First-principles data

1. WEuO<sub>4</sub>Cl in C2/m, #12: the free ion's multiplets μ<sub>eff</sub> (free f ion, 300 K) 3.1 μ_B
2. Sm3Tl5 in Cmcm: the free ion's multiplets μ<sub>eff</sub> (free f ion, 300 K) 1.6 μ_B
3. Co<sub>6</sub>YbGe<sub>6</sub> in P6/mmm, #191: the free ion's multiplets μ<sub>eff</sub> (free f ion, 300 K) 4.5 μ_B
4. Al<sub>2</sub>Pt<sub>5</sub>Ce in I4/mmm, #139: the free ion's multiplets μ<sub>eff</sub> (free f ion, 300 K) 2.6 μ_B